First-principles data

orthorhombic EuSi6 (Cmcm, No. 63), (110)-oriented surface, top layer 2 Si, then 2 Si and Eu by r2SCAN -> mean of the two principal surface stresses (tension positive) 0.0 N/m
monoclinic Ba2Cu2HfSe5 (C2/m, No. 12), (10-1)-oriented surface, top layer Cu, then Se by r²SCAN+rVV10 -> mean of the two principal surface stresses (tension positive) 0.2 N/m
hexagonal La5Ge3 (P6_3/mcm, No. 193), (10-10)-oriented surface, top layer Ge, then La by r2SCAN -> mean of the two principal surface stresses (tension positive) 1.4 N/m
low-temperature phase MnBi, (0001)-oriented surface, top layer half a layer of Bi, then Mn by r2SCAN -> mean of the two principal surface stresses (tension positive) 0.7 N/m
hexagonal Ga2S3 (P61), (10-10) surface, ending in Ga over Ga3S6 by r2SCAN -> mean of the two principal surface stresses (tension positive) 0.1 N/m
tetragonal Zr3Ge (P4_2/n, No. 86), (001)-oriented surface, top layer Zr, then Zr and ZrGe by r2SCAN -> mean of the two principal surface stresses (tension positive) 1.6 N/m
3R-CuFeO2, (01-12)-oriented surface, top layer O, then CuFe by r²SCAN+U -> mean of the two principal surface stresses (tension positive) 0.9 N/m
Sc3Si (P42/n), (001) surface, ending in Sc (out of ScSi) over Si (out of ScSi) and 2 Sc by r2SCAN -> mean of the two principal surface stresses (tension positive) 0.5 N/m
orthorhombic ScB2C2 (Pbam, No. 55), (100)-oriented surface, top layer C, then C, ScB and B by r2SCAN -> mean of the two principal surface stresses (tension positive) 3.1 N/m
tetragonal Zr5BN4 (I4/m, No. 87), (310)-oriented surface, top layer Zr5BN4, then Zr5BN4 by r2SCAN -> mean of the two principal surface stresses (tension positive) 2.8 N/m
cubic MnCu4Sn (F-43m, No. 216), (110)-oriented surface, top layer half a layer of Cu, then MnCu2Sn by r2SCAN -> mean of the two principal surface stresses (tension positive) 1.2 N/m
B19 Mg0.5Cd0.5, (101)-oriented surface, top layer Cd, then Mg by r2SCAN -> mean of the two principal surface stresses (tension positive) 1.1 N/m
rhombohedral Bi6WO12 (R-3, No. 148), (10-10)-oriented surface, top layer Bi, then BiO (out of BiO2), half a layer of O, O (out of BiO2) and BiO2 by r2SCAN -> mean of the two principal surface stresses (tension positive) 0.5 N/m
ErFe2Ge2 (I4/mmm), (103) surface, ending in Fe over Ge by r2SCAN -> mean of the two principal surface stresses (tension positive) 0.9 N/m
La2Al4O9 (Pbam), (100) surface, ending in La (out of LaAlO2) over AlO2 (out of LaAlO2) and 2 O by r2SCAN -> mean of the two principal surface stresses (tension positive) -0.1 N/m
tetragonal GdTl (P4/mmm, No. 123), (001)-oriented surface, top layer half a layer of Gd, then Tl by r2SCAN -> mean of the two principal surface stresses (tension positive) -0.6 N/m